Li9SbAs2 (I4/mmm) | hybrid DFT (HSE06) | heat of formation: -0.75 eV/atom
AgTeO3 (P2_1/m) | r2SCAN+rVV10 | K_0: 90 GPa
cubic double perovskite NaBa2OsO6 | DFT (r2SCAN) | theoretical density: 6.84 g/cm3 | formation energy ΔE_cp relative to the most competing phases: -91 meV atom⁻¹ | cohesive energy E_c: 5.24 eV/atom | Fermi-level density of states: 0.38 per eV per atom
CoV2O5F2 (C2/c) | r2SCAN+U | theoretical density: 3.62 g/cm3 | formation energy ΔE_cp relative to the most competing phases: 65 meV atom⁻¹
KSiBO4 (P31c) | an optimally tuned hybrid (PBE-based) | theoretical E_g^dir − E_g (optimally tuned hybrid): 0.00 eV | tuned amount of Fock exchange in the short range: 36.5 % | spatial spread of the Wannier orbital on which the hybrid functional is tuned: 1.37 Å²
Y2Fe5Ni3B2 (P6mm) | DFT (r2SCAN) | net spin moment: 0.00 μB/atom
BaFe2O3Se (P-31m) | DFT-PBE | net spin moment: 0.00 μB/atom
CoCrO(PO4) (C2/c), transition: Néel | r2SCAN+U fit to orders, mean field | T_N^MF (total-energy mapping): 122 K
Ba2BeP2 (Ibam) | hybrid DFT (HSE06) | theoretical minimum direct energy gap: 1.23 eV
PbGeF6 (R-3) | r2SCAN, harmonic | r2SCAN-calculated lowest optical vibrational frequency at Γ (minus sign for imaginary modes): -4 cm⁻¹ | highest Γ-point phonon frequency without LO-TO splitting (r2SCAN): 627 cm⁻¹ | minimum r2SCAN phonon frequency at cell-doubling zone-boundary points (negative if imaginary): -16 cm⁻¹ | largest imaginary phonon frequency (r2SCAN, given as negative, 0 if none): -16 cm⁻¹ | highest frequency in the r²SCAN phonon dispersion: 656 cm⁻¹
Rb3Cu8S6 (C2/m) | DFT-PBE | theoretical density: 4.71 g/cm3 | formation energy ΔE_cp relative to the most competing phases: 53 meV atom⁻¹ | cohesive energy E_c: 3.37 eV/atom | Fermi-level density of states: 0.361 per eV per atom
CsNaZrSe3 (Cmcm) | DFT (r2SCAN) | theoretical density: 4.50 g/cm3 | formation energy ΔE_cp relative to the most competing phases: 172 meV atom⁻¹ | cohesive energy E_c: 3.93 eV/atom
Tl2MnF6 (F-43m) | PBE+U | site magnetic moment (max.): 4.21 Bohr magnetons | μ_0M: 0.00 T | energy of the lowest non-ferromagnetic order relative to the ferromagnetic state: -23 meV per magnetic atom
AgPS (I-4) | r2SCANh | theoretical bandgap energy: 2.47 eV
Mn2Te3O8 (C2/c) | r2SCAN+U | theoretical minimum direct energy gap: 2.91 eV
NbSe2Cl2 (C2/m) | DFT (r2SCAN) | theoretical density: 4.28 g/cm3 | formation energy ΔE_cp relative to the most competing phases: 2 meV atom⁻¹ | cohesive energy E_c: 3.94 eV/atom